{"compound": "gaseous Mo(CO)(PH3)", "system": "name: carbonyl(phosphine)molybdenum", "method": "ωB97M-V//ωB97X-D3(BJ)", "remark": "a ground state's spin is unsure; spin-contaminated; the neutral has a lower form", "change in the anion's energy on relaxing from the neutral's geometry (the anion is rearranged) [eV]": -1.45}
{"compound": "gaseous Ni(NMe2)", "system": "name: (dimethylamido)nickel", "method": "ωB97M-V//ωB97X-D3(BJ)", "remark": "a ground state's spin is unsure", "change in the anion's energy on relaxing from the neutral's geometry [eV]": -0.08}
{"compound": "gaseous Se(NH2)", "system": "name: amidoselenium", "method": "ωB97M-V//ωB97X-D3(BJ)", "change in the anion's energy on relaxing from the neutral's geometry [eV]": -0.49}
{"compound": "gaseous MoCl3Br2", "system": "name: dibromotrichloromolybdenum", "method": "ωB97M-V//ωB97X-D3(BJ)", "change in the anion's energy on relaxing from the neutral's geometry [eV]": -0.55}
{"compound": "gaseous NbF4", "system": "name: niobium tetrafluoride", "method": "ωB97M-V//ωB97X-D3(BJ)", "remark": "spin-contaminated", "change in the anion's energy on relaxing from the neutral's geometry [eV]": -1.03}
{"compound": "gaseous AlF3(CO)", "system": "name: carbonyltrifluoroaluminium", "method": "ωB97M-V//ωB97X-D3(BJ)", "change in the anion's energy on relaxing from the neutral's geometry [eV]": -1.11}
{"compound": "gaseous CoMe", "system": "name: methylcobalt", "method": "ωB97M-V//ωB97X-D3(BJ)", "remark": "a ground state's spin is unsure", "change in the anion's energy on relaxing from the neutral's geometry [eV]": -0.03}
{"compound": "gaseous OsH3", "system": "name: osmium trihydride", "method": "ωB97M-V//ωB97X-D3(BJ)", "remark": "a ground state's spin is unsure", "change in the anion's energy on relaxing from the neutral's geometry [eV]": -0.14}